Computed values

- the gas-phase ligand exchange HfH2F2 + BH3 → HfH3F + BH2F: collision-limit rate theory on ωB97M-V//ωB97X-D3(BJ) (remark: not checked against measurements; no saddle was found, and the real rate may be far lower; the pair may be trapped as a complex) log10 of an upper limit on the rate constant (cm³ molecule⁻¹ s⁻¹) at 100 °C in the high-pressure limit -21.8, log10 of an upper limit on the rate constant (cm³ molecule⁻¹ s⁻¹) at 200 °C in the high-pressure limit -19.1, log10 of an upper limit on the rate constant (cm³ molecule⁻¹ s⁻¹) at 300 °C in the high-pressure limit -17.3, log10 of an upper limit on the rate constant (cm³ molecule⁻¹ s⁻¹) at 400 °C in the high-pressure limit -16.0
- the gas-phase protolysis Hf(N(CH3)2)3Cp + HCl → Hf(N(CH3)2)2CpCl + HN(CH3)2: collision theory for hard spheres 5 Å across (remark: not checked against measurements; no saddle was found, and the real rate may be far lower) log10 of an upper limit on the rate constant (cm³ molecule⁻¹ s⁻¹) at 100 °C in the high-pressure limit -9.4, log10 of an upper limit on the rate constant (cm³ molecule⁻¹ s⁻¹) at 200 °C in the high-pressure limit -9.4, log10 of an upper limit on the rate constant (cm³ molecule⁻¹ s⁻¹) at 300 °C in the high-pressure limit -9.3, log10 of an upper limit on the rate constant (cm³ molecule⁻¹ s⁻¹) at 400 °C in the high-pressure limit -9.3
- gas-phase insertion Ni(tmeda)Cl2 + SiCl2 → Ni(SiCl3)(tmeda)Cl, tmeda: tetramethylethylenediamine: collision theory for hard spheres 5 Å across (remark: not checked against measurements; no saddle was found, and the real rate may be far lower; may be far slower at low pressure) log10 of an upper limit on the rate constant (cm³ molecule⁻¹ s⁻¹) at 100 °C in the high-pressure limit -9.6, log10 of an upper limit on the rate constant (cm³ molecule⁻¹ s⁻¹) at 200 °C in the high-pressure limit -9.5, log10 of an upper limit on the rate constant (cm³ molecule⁻¹ s⁻¹) at 300 °C in the high-pressure limit -9.5, log10 of an upper limit on the rate constant (cm³ molecule⁻¹ s⁻¹) at 400 °C in the high-pressure limit -9.5
- gas-phase reaction MoH(O)2Br + H2 → MoH2(O)2 + HBr: collision-limit rate theory on r2SCAN-D4//ωB97X-D3(BJ) (remark: the same calculation in ωB97M-V missed its lab check on rates; no saddle was found, and the real rate may be far lower) log10 of an upper limit on the rate constant (cm³ molecule⁻¹ s⁻¹) at 100 °C in the high-pressure limit -30.2, log10 of an upper limit on the rate constant (cm³ molecule⁻¹ s⁻¹) at 200 °C in the high-pressure limit -25.6, log10 of an upper limit on the rate constant (cm³ molecule⁻¹ s⁻¹) at 300 °C in the high-pressure limit -22.6, log10 of an upper limit on the rate constant (cm³ molecule⁻¹ s⁻¹) at 400 °C in the high-pressure limit -20.6
- protonolysis channel of the gas-phase RhCl(PF3)2 + CH3CH(CH3)OH reaction leading to Rh(CH3CH(CH3)O)(PF3)2 + HCl: collision-limit rate theory on r2SCAN-D4//ωB97X-D3(BJ) (remark: the same calculation in ωB97M-V missed its lab check on rates; no saddle was found, and the real rate may be far lower) log10 of an upper limit on the rate constant (cm³ molecule⁻¹ s⁻¹) at 100 °C in the high-pressure limit -20.8, log10 of an upper limit on the rate constant (cm³ molecule⁻¹ s⁻¹) at 200 °C in the high-pressure limit -18.9, log10 of an upper limit on the rate constant (cm³ molecule⁻¹ s⁻¹) at 300 °C in the high-pressure limit -17.6, log10 of an upper limit on the rate constant (cm³ molecule⁻¹ s⁻¹) at 400 °C in the high-pressure limit -16.7
- ligand redistribution WOF4(g) + AlI3(g) → WOF3I(g) + AlFI2(g): collision-limit rate theory on PW6B95-D3(BJ)//ωB97X-D3(BJ) (remark: not checked against measurements; no saddle was found, and the real rate may be far lower) log10 of an upper limit on the rate constant (cm³ molecule⁻¹ s⁻¹) at 100 °C in the high-pressure limit -9.8, log10 of an upper limit on the rate constant (cm³ molecule⁻¹ s⁻¹) at 200 °C in the high-pressure limit -9.8, log10 of an upper limit on the rate constant (cm³ molecule⁻¹ s⁻¹) at 300 °C in the high-pressure limit -9.7, log10 of an upper limit on the rate constant (cm³ molecule⁻¹ s⁻¹) at 400 °C in the high-pressure limit -9.7
- protonolysis channel of the gas-phase InF3 + (CH3)2NNH2 reaction leading to In(CH3N(CH3)NH)F2 + HF: collision-limit rate theory on PW6B95-D3(BJ)//ωB97X-D3(BJ) (remark: the same calculation in ωB97M-V missed its lab check on rates; no saddle was found, and the real rate may be far lower; the pair may be trapped as a complex) log10 of an upper limit on the rate constant (cm³ molecule⁻¹ s⁻¹) at 100 °C in the high-pressure limit -11.2, log10 of an upper limit on the rate constant (cm³ molecule⁻¹ s⁻¹) at 200 °C in the high-pressure limit -11.0, log10 of an upper limit on the rate constant (cm³ molecule⁻¹ s⁻¹) at 300 °C in the high-pressure limit -10.9, log10 of an upper limit on the rate constant (cm³ molecule⁻¹ s⁻¹) at 400 °C in the high-pressure limit -10.9
- ligand redistribution NbH3Cl2(g) + BH3(g) → NbH4Cl(g) + BH2Cl(g): collision-limit rate theory on ωB97M-V//ωB97X-D3(BJ) (remark: not checked against measurements; no saddle was found, and the real rate may be far lower; the pair may be trapped as a complex) log10 of an upper limit on the rate constant (cm³ molecule⁻¹ s⁻¹) at 100 °C in the high-pressure limit -23.4, log10 of an upper limit on the rate constant (cm³ molecule⁻¹ s⁻¹) at 200 °C in the high-pressure limit -20.1, log10 of an upper limit on the rate constant (cm³ molecule⁻¹ s⁻¹) at 300 °C in the high-pressure limit -18.0, log10 of an upper limit on the rate constant (cm³ molecule⁻¹ s⁻¹) at 400 °C in the high-pressure limit -16.5
- ligand redistribution YCl3(g) + AlI3(g) → YCl2I(g) + AlClI2(g): collision-limit rate theory on CCSD(T)//ωB97X-D3(BJ) (remark: not checked against measurements; no saddle was found, and the real rate may be far lower; the pair may be trapped as a complex) log10 of an upper limit on the rate constant (cm³ molecule⁻¹ s⁻¹) at 100 °C in the high-pressure limit -9.7, log10 of an upper limit on the rate constant (cm³ molecule⁻¹ s⁻¹) at 200 °C in the high-pressure limit -9.7, log10 of an upper limit on the rate constant (cm³ molecule⁻¹ s⁻¹) at 300 °C in the high-pressure limit -9.6, log10 of an upper limit on the rate constant (cm³ molecule⁻¹ s⁻¹) at 400 °C in the high-pressure limit -9.6
- protonolysis channel of the gas-phase GaF3 + CH3CH(CH3)OH reaction leading to Ga(CH3CH(CH3)O)F2 + HF: collision-limit rate theory on CCSD(T)//ωB97X-D3(BJ) (remark: the same calculation in ωB97M-V missed its lab check on rates; no saddle was found, and the real rate may be far lower; the pair may be trapped as a complex) log10 of an upper limit on the rate constant (cm³ molecule⁻¹ s⁻¹) at 100 °C in the high-pressure limit -11.6, log10 of an upper limit on the rate constant (cm³ molecule⁻¹ s⁻¹) at 200 °C in the high-pressure limit -11.4, log10 of an upper limit on the rate constant (cm³ molecule⁻¹ s⁻¹) at 300 °C in the high-pressure limit -11.3, log10 of an upper limit on the rate constant (cm³ molecule⁻¹ s⁻¹) at 400 °C in the high-pressure limit -11.2
- ligand redistribution TaH3(CH3O)2(g) + BH3(g) → TaH4(CH3O)(g) + BH2OCH3(g): collision-limit rate theory on PW6B95-D3(BJ)//ωB97X-D3(BJ) (remark: not checked against measurements; no saddle was found, and the real rate may be far lower; the pair may be trapped as a complex) log10 of an upper limit on the rate constant (cm³ molecule⁻¹ s⁻¹) at 100 °C in the high-pressure limit -15.7, log10 of an upper limit on the rate constant (cm³ molecule⁻¹ s⁻¹) at 200 °C in the high-pressure limit -14.0, log10 of an upper limit on the rate constant (cm³ molecule⁻¹ s⁻¹) at 300 °C in the high-pressure limit -12.9, log10 of an upper limit on the rate constant (cm³ molecule⁻¹ s⁻¹) at 400 °C in the high-pressure limit -12.1
- ligand redistribution ZrHCl3(g) + BH3(g) → ZrH2Cl2(g) + BH2Cl(g): collision-limit rate theory on PBE0-D3(BJ)//ωB97X-D3(BJ) (remark: not checked against measurements; no saddle was found, and the real rate may be far lower; the pair may be trapped as a complex) log10 of an upper limit on the rate constant (cm³ molecule⁻¹ s⁻¹) at 100 °C in the high-pressure limit -23.9, log10 of an upper limit on the rate constant (cm³ molecule⁻¹ s⁻¹) at 200 °C in the high-pressure limit -20.5, log10 of an upper limit on the rate constant (cm³ molecule⁻¹ s⁻¹) at 300 °C in the high-pressure limit -18.3, log10 of an upper limit on the rate constant (cm³ molecule⁻¹ s⁻¹) at 400 °C in the high-pressure limit -16.8
- gas-phase reaction Sn(NH2)3Cl + NH3 → Sn(NH2)4 + HCl: collision-limit rate theory on CCSD(T)//ωB97X-D3(BJ) (remark: the same calculation in ωB97M-V missed its lab check on rates; no saddle was found, and the real rate may be far lower) log10 of an upper limit on the rate constant (cm³ molecule⁻¹ s⁻¹) at 100 °C in the high-pressure limit -22.4, log10 of an upper limit on the rate constant (cm³ molecule⁻¹ s⁻¹) at 200 °C in the high-pressure limit -19.7, log10 of an upper limit on the rate constant (cm³ molecule⁻¹ s⁻¹) at 300 °C in the high-pressure limit -17.9, log10 of an upper limit on the rate constant (cm³ molecule⁻¹ s⁻¹) at 400 °C in the high-pressure limit -16.6
- the gas-phase protolysis CuCl + CH3CH2OH → Cu(CH3CH2O) + HCl: collision-limit rate theory on ωB97M-V//ωB97X-D3(BJ) (remark: this method missed its lab check on rates; no saddle was found, and the real rate may be far lower; the pair may be trapped as a complex) log10 of an upper limit on the rate constant (cm³ molecule⁻¹ s⁻¹) at 100 °C in the high-pressure limit -27.1, log10 of an upper limit on the rate constant (cm³ molecule⁻¹ s⁻¹) at 200 °C in the high-pressure limit -23.3, log10 of an upper limit on the rate constant (cm³ molecule⁻¹ s⁻¹) at 300 °C in the high-pressure limit -20.9, log10 of an upper limit on the rate constant (cm³ molecule⁻¹ s⁻¹) at 400 °C in the high-pressure limit -19.1
- gas-phase reaction RhCl(CO)2 + PH3 → Rh(PH2)(CO)2 + HCl: collision-limit rate theory on CCSD(T)//ωB97X-D3(BJ) (remark: the same calculation in ωB97M-V missed its lab check on rates; no saddle was found, and the real rate may be far lower; the pair may be trapped as a complex) log10 of an upper limit on the rate constant (cm³ molecule⁻¹ s⁻¹) at 100 °C in the high-pressure limit -14.8, log10 of an upper limit on the rate constant (cm³ molecule⁻¹ s⁻¹) at 200 °C in the high-pressure limit -13.7, log10 of an upper limit on the rate constant (cm³ molecule⁻¹ s⁻¹) at 300 °C in the high-pressure limit -12.9, log10 of an upper limit on the rate constant (cm³ molecule⁻¹ s⁻¹) at 400 °C in the high-pressure limit -12.3
- gas-phase ligand exchange Cu(dmap)2 + SiH3N(CH3)2 → Cu(N(CH3)2)(dmap) + SiH3OCH(CH2N(CH3)2)(CH3), dmap: 1-dimethylamino-2-propoxide: collision-limit rate theory on ωB97M-V//ωB97X-D3(BJ) (remark: not checked against measurements; no saddle was found, and the real rate may be far lower; a second search found a slower path, over a saddle) log10 of an upper limit on the rate constant (cm³ molecule⁻¹ s⁻¹) at 100 °C in the high-pressure limit -15.8, log10 of an upper limit on the rate constant (cm³ molecule⁻¹ s⁻¹) at 200 °C in the high-pressure limit -14.1, log10 of an upper limit on the rate constant (cm³ molecule⁻¹ s⁻¹) at 300 °C in the high-pressure limit -13.0, log10 of an upper limit on the rate constant (cm³ molecule⁻¹ s⁻¹) at 400 °C in the high-pressure limit -12.3
- gas-phase ligand transfer Ti(CH3CH(CH3)O)4 + BH3 -> TiH(CH3CH(CH3)O)3 + BH2OCH(CH3)2: collision theory for hard spheres 5 Å across (remark: not checked against measurements; no saddle was found, and the real rate may be far lower) log10 of an upper limit on the rate constant (cm³ molecule⁻¹ s⁻¹) at 100 °C in the high-pressure limit -9.2, log10 of an upper limit on the rate constant (cm³ molecule⁻¹ s⁻¹) at 200 °C in the high-pressure limit -9.2, log10 of an upper limit on the rate constant (cm³ molecule⁻¹ s⁻¹) at 300 °C in the high-pressure limit -9.1, log10 of an upper limit on the rate constant (cm³ molecule⁻¹ s⁻¹) at 400 °C in the high-pressure limit -9.1
- gas-phase reaction ScCl2I + HI → ScClI2 + HCl: collision-limit rate theory on CCSD(T)//ωB97X-D3(BJ) (remark: the same calculation in ωB97M-V missed its lab check on rates; no saddle was found, and the real rate may be far lower) log10 of an upper limit on the rate constant (cm³ molecule⁻¹ s⁻¹) at 100 °C in the high-pressure limit -10.9, log10 of an upper limit on the rate constant (cm³ molecule⁻¹ s⁻¹) at 200 °C in the high-pressure limit -10.6, log10 of an upper limit on the rate constant (cm³ molecule⁻¹ s⁻¹) at 300 °C in the high-pressure limit -10.4, log10 of an upper limit on the rate constant (cm³ molecule⁻¹ s⁻¹) at 400 °C in the high-pressure limit -10.3
- the gas-phase ligand exchange TiH3Br + BH3 → TiH4 + BH2Br: collision-limit rate theory on PBE0-D3(BJ)//ωB97X-D3(BJ) (remark: not checked against measurements; no saddle was found, and the real rate may be far lower; the pair may be trapped as a complex) log10 of an upper limit on the rate constant (cm³ molecule⁻¹ s⁻¹) at 100 °C in the high-pressure limit -26.4, log10 of an upper limit on the rate constant (cm³ molecule⁻¹ s⁻¹) at 200 °C in the high-pressure limit -22.8, log10 of an upper limit on the rate constant (cm³ molecule⁻¹ s⁻¹) at 300 °C in the high-pressure limit -20.4, log10 of an upper limit on the rate constant (cm³ molecule⁻¹ s⁻¹) at 400 °C in the high-pressure limit -18.8
- SiH3N(CH2)(CH3) + HBr abstraction channel of the gas-phase Br + SiH3N(CH3)2 reaction: collision-limit rate theory on PBE0-D3(BJ)//ωB97X-D3(BJ) (remark: no saddle was found, and the real rate may be far lower) log10 of an upper limit on the rate constant (cm³ molecule⁻¹ s⁻¹) at 100 °C in the high-pressure limit -9.6, log10 of an upper limit on the rate constant (cm³ molecule⁻¹ s⁻¹) at 200 °C in the high-pressure limit -9.5, log10 of an upper limit on the rate constant (cm³ molecule⁻¹ s⁻¹) at 300 °C in the high-pressure limit -9.4, log10 of an upper limit on the rate constant (cm³ molecule⁻¹ s⁻¹) at 400 °C in the high-pressure limit -9.4
- gas-phase reaction Zr(NH2)F3 + NH3 → Zr(NH2)2F2 + HF: collision-limit rate theory on PW6B95-D3(BJ)//ωB97X-D3(BJ) (remark: the same calculation in ωB97M-V missed its lab check on rates; no saddle was found, and the real rate may be far lower) log10 of an upper limit on the rate constant (cm³ molecule⁻¹ s⁻¹) at 100 °C in the high-pressure limit -25.4, log10 of an upper limit on the rate constant (cm³ molecule⁻¹ s⁻¹) at 200 °C in the high-pressure limit -22.0, log10 of an upper limit on the rate constant (cm³ molecule⁻¹ s⁻¹) at 300 °C in the high-pressure limit -19.7, log10 of an upper limit on the rate constant (cm³ molecule⁻¹ s⁻¹) at 400 °C in the high-pressure limit -18.0
- gas-phase reaction WH3(O)F + H2 → WH4(O) + HF: collision-limit rate theory on PW6B95-D3(BJ)//ωB97X-D3(BJ) (remark: the same calculation in ωB97M-V missed its lab check on rates; no saddle was found, and the real rate may be far lower) log10 of an upper limit on the rate constant (cm³ molecule⁻¹ s⁻¹) at 100 °C in the high-pressure limit -34.2, log10 of an upper limit on the rate constant (cm³ molecule⁻¹ s⁻¹) at 200 °C in the high-pressure limit -28.6, log10 of an upper limit on the rate constant (cm³ molecule⁻¹ s⁻¹) at 300 °C in the high-pressure limit -25.0, log10 of an upper limit on the rate constant (cm³ molecule⁻¹ s⁻¹) at 400 °C in the high-pressure limit -22.4
- ligand redistribution ZrH2F2(g) + AlH3(g) → ZrH3F(g) + AlH2F(g): collision-limit rate theory on CCSD(T)//ωB97X-D3(BJ) (remark: not checked against measurements; no saddle was found, and the real rate may be far lower; the pair may be trapped as a complex) log10 of an upper limit on the rate constant (cm³ molecule⁻¹ s⁻¹) at 100 °C in the high-pressure limit -16.5, log10 of an upper limit on the rate constant (cm³ molecule⁻¹ s⁻¹) at 200 °C in the high-pressure limit -14.8, log10 of an upper limit on the rate constant (cm³ molecule⁻¹ s⁻¹) at 300 °C in the high-pressure limit -13.8, log10 of an upper limit on the rate constant (cm³ molecule⁻¹ s⁻¹) at 400 °C in the high-pressure limit -13.0
- gas-phase reaction HfHI3 + H2 → HfH2I2 + HI: collision-limit rate theory on ωB97M-V//ωB97X-D3(BJ) (remark: this method missed its lab check on rates; no saddle was found, and the real rate may be far lower) log10 of an upper limit on the rate constant (cm³ molecule⁻¹ s⁻¹) at 100 °C in the high-pressure limit -32.7, log10 of an upper limit on the rate constant (cm³ molecule⁻¹ s⁻¹) at 200 °C in the high-pressure limit -27.3, log10 of an upper limit on the rate constant (cm³ molecule⁻¹ s⁻¹) at 300 °C in the high-pressure limit -23.7, log10 of an upper limit on the rate constant (cm³ molecule⁻¹ s⁻¹) at 400 °C in the high-pressure limit -21.3